First-principles data

We ran DFT-r2SCAN on the recoil ejection of HfF from the surface of fluorinated m-HfO₂(-111) (18.3 F/nm²) (outward-normal kick to the whole HfF group incl. shared ligands, 3 Hf-O, 3 Hf-F and 1 F-Hf bonds to the surface, Hf 2.23 Å below the highest atom, 1.31 nm² cell, 0 K) (remark: not checked against measurements) and found that its frozen-atom removal energy (to take neutral HfF far away with every atom frozen) is 19.29 eV.